Relaxed structures from a DFT study of CH3CH(CH3)NH adsorbed on Al-terminated NiAl(100)

They can include metastable forms and reference structures, such as a clean host or a free molecule. Learned potentials proposed many of the starting structures, and made any amorphous part.

A slab (Al48C3H8NNi36), relaxed in rev-vdW-DF2 with the first 48 atoms held:
96
Lattice="10.3862 0 0 -3.9947 9.5872 0 0 0 27.5" pbc="T T F"
Al 1.997 0.4 6
Al 5.992 1.198 6
Al -0.399 1.997 6
Al 3.595 2.796 6
Al 7.59 3.595 6
Al 1.198 4.394 6
Al 5.193 5.193 6
Al -1.198 5.992 6
Al 2.796 6.791 6
Al 6.791 7.59 6
Al 0.399 8.389 6
Al 4.394 9.188 6
Ni 0 0 7.44
Ni 3.995 0.799 7.44
Ni 7.989 1.598 7.44
Ni 1.598 2.397 7.44
Ni 5.593 3.196 7.44
Ni -0.799 3.995 7.44
Ni 3.196 4.794 7.44
Ni 7.19 5.593 7.44
Ni 0.799 6.392 7.44
Ni 4.794 7.19 7.44
Ni -1.598 7.989 7.44
Ni 2.397 8.788 7.44
Al 1.997 0.4 8.881
Al 5.992 1.198 8.881
Al -0.399 1.997 8.881
Al 3.595 2.796 8.881
Al 7.59 3.595 8.881
Al 1.198 4.394 8.881
Al 5.193 5.193 8.881
Al -1.198 5.992 8.881
Al 2.796 6.791 8.881
Al 6.791 7.59 8.881
Al 0.399 8.389 8.881
Al 4.394 9.188 8.881
Ni 0 0 10.321
Ni 3.995 0.799 10.321
Ni 7.989 1.598 10.321
Ni 1.598 2.397 10.321
Ni 5.593 3.196 10.321
Ni -0.799 3.995 10.321
Ni 3.196 4.794 10.321
Ni 7.19 5.593 10.321
Ni 0.799 6.392 10.321
Ni 4.794 7.19 10.321
Ni -1.598 7.989 10.321
Ni 2.397 8.788 10.321
Al 2.019 0.421 11.79
Al 5.997 1.192 11.772
Al -0.352 2 11.772
Al 3.586 2.792 11.766
Al 7.598 3.593 11.772
Al 1.18 4.396 11.772
Al 5.193 5.203 11.766
Al -1.242 5.983 11.776
Al 2.788 6.807 11.772
Al 6.779 7.562 11.79
Al 0.391 8.433 11.776
Al 4.41 9.143 11.772
Ni 8.072 1.543 13.141
Ni 5.572 3.209 13.174
Ni 3.189 4.798 13.18
Ni 0.712 6.449 13.174
Ni -1.617 8.002 13.233
Ni -3.951 9.558 13.228
Ni -0.814 3.978 13.28
Ni 2.406 8.808 13.28
Ni 4.036 0.89 13.357
Ni 1.655 2.445 13.356
Ni 7.122 5.52 13.357
Ni 4.771 7.12 13.355
Al 2.013 0.401 14.642
Al 6.095 1.237 14.619
Al -0.377 1.97 14.614
Al 7.594 3.485 14.619
Al 1.176 4.484 14.59
Al -1.232 5.994 14.616
Al 2.705 6.778 14.59
Al 6.796 7.575 14.642
Al 0.385 8.419 14.616
Al 4.429 9.178 14.614
Al 3.631 2.882 14.697
Al 5.127 5.128 14.697
N 4.465 3.948 16.18
H 5.282 3.403 16.504
H 2.864 5.004 17.006
C 3.734 4.433 17.384
H 2.563 2.608 17.605
H 4.946 6.231 17.594
C 3.222 3.254 18.207
C 4.616 5.373 18.201
H 4.062 2.639 18.573
H 5.513 4.846 18.567
H 2.651 3.605 19.078
H 4.069 5.762 19.072

A slab (Al48C3H8NNi36), relaxed in rev-vdW-DF2 with the first 48 atoms held:
96
Lattice="10.3862 0 0 -3.9947 9.5872 0 0 0 27.5" pbc="T T F"
Al 1.997 0.4 6
Al 5.992 1.198 6
Al -0.399 1.997 6
Al 3.595 2.796 6
Al 7.59 3.595 6
Al 1.198 4.394 6
Al 5.193 5.193 6
Al -1.198 5.992 6
Al 2.796 6.791 6
Al 6.791 7.59 6
Al 0.399 8.389 6
Al 4.394 9.188 6
Ni 0 0 7.44
Ni 3.995 0.799 7.44
Ni 7.989 1.598 7.44
Ni 1.598 2.397 7.44
Ni 5.593 3.196 7.44
Ni -0.799 3.995 7.44
Ni 3.196 4.794 7.44
Ni 7.19 5.593 7.44
Ni 0.799 6.392 7.44
Ni 4.794 7.19 7.44
Ni -1.598 7.989 7.44
Ni 2.397 8.788 7.44
Al 1.997 0.4 8.881
Al 5.992 1.198 8.881
Al -0.399 1.997 8.881
Al 3.595 2.796 8.881
Al 7.59 3.595 8.881
Al 1.198 4.394 8.881
Al 5.193 5.193 8.881
Al -1.198 5.992 8.881
Al 2.796 6.791 8.881
Al 6.791 7.59 8.881
Al 0.399 8.389 8.881
Al 4.394 9.188 8.881
Ni 0 0 10.321
Ni 3.995 0.799 10.321
Ni 7.989 1.598 10.321
Ni 1.598 2.397 10.321
Ni 5.593 3.196 10.321
Ni -0.799 3.995 10.321
Ni 3.196 4.794 10.321
Ni 7.19 5.593 10.321
Ni 0.799 6.392 10.321
Ni 4.794 7.19 10.321
Ni -1.598 7.989 10.321
Ni 2.397 8.788 10.321
Al 1.987 0.416 11.77
Al 5.986 1.169 11.79
Al -0.405 2.039 11.779
Al 3.615 2.751 11.768
Al 7.615 3.614 11.789
Al 1.2 4.394 11.772
Al 5.242 5.193 11.769
Al -1.21 5.989 11.764
Al 2.797 6.79 11.773
Al 6.771 7.594 11.767
Al 0.398 8.401 11.764
Al 4.353 9.178 11.78
Ni 3.277 4.738 13.128
Ni 10.295 0.062 13.212
Ni 7.977 1.612 13.231
Ni 5.647 3.161 13.229
Ni 0.757 6.418 13.18
Ni -1.601 7.989 13.185
Ni 3.992 0.737 13.345
Ni 1.613 2.429 13.269
Ni 7.246 5.621 13.347
Ni 4.769 7.166 13.27
Ni -0.758 4.1 13.36
Ni 2.312 8.708 13.365
Al 1.925 0.399 14.561
Al 6.008 1.184 14.649
Al -0.407 2.042 14.617
Al 3.634 2.791 14.611
Al 1.306 4.435 14.62
Al 5.21 5.159 14.61
Al 2.8 6.674 14.617
Al 6.765 7.662 14.552
Al 4.347 9.182 14.616
Al 7.611 3.591 14.652
Al -1.187 6.086 14.723
Al 0.31 8.34 14.72
N -0.251 7.087 16.2
H 0.615 6.52 16.289
H -2.8 7.508 17.265
H -1.97 9.086 17.284
C -0.646 7.386 17.616
C -1.989 8.083 17.743
H 0.562 9.182 17.799
H -0.724 6.407 18.126
H 1.434 7.682 18.212
C 0.463 8.196 18.286
H -2.244 8.204 18.807
H 0.239 8.361 19.35
